Computed values

| Formula | Symmetry | Case | Theory | Remark | Result |
|---|---|---|---|---|---|
| palladium indium fluoride (PdInF6) | P-1 | under uniaxial strain of +2.4% in the [100] direction | AM05 | doubtful: the average over energy may be far from the value at the Fermi level itself, and can even change the other way | near-Fermi-level density of states (DOS, window half-width ≈ 0.2 eV) 0.597 states/eV per atom |
| hafnium iron silicide (Hf2FeSi) | Pmmn | - | MACE-MPA-0 (machine-learned potential) | - | V/N 17 Å^3/atom |
| Nb-Ti-Mo compound Nb2TiMo | P4/mmm | under uniaxial strain of -0.5% in the [001] direction | DFT-r2SCAN | - | V/N 17 Å^3/atom |
| yttrium copper selenide (Y2Cu2Se) | P-6m2 | - | DFT-r2SCAN | - | enthalpy of formation -0.9 eV per atom |
| La-Co-Ni-Bi compound La9Co2NiBi3 | P-3m1 | under uniaxial strain of -2.4% in the [1-100] direction | DFT-PBEsol | - | E_strained − E_unstrained 3.115 meV atom⁻¹; uniaxial stress (tension positive) -1.376 GPa |
| barium palladium sulfide (BaPd2S4) | P21/m | (001) plane strained biaxially by -0.8% | DFT-PBEsol | - | E_strained − E_unstrained 0.690 meV atom⁻¹; avg. in-plane stress (+ = tension) -0.589 GPa |
| Ni2In-type SrF2 | P63/mmc | - | DFT-PBEsol | - | median photon energy of the optical transitions 13.06 eV |
| lanthanum chromium ruthenium phosphide (La2CrRu3P4) | P-4m2 | - | LDA+SOC | - | maximum local spin moment 2.282 μ_B; largest single-atom μ_orb (magnitude) 0.015 μ_B |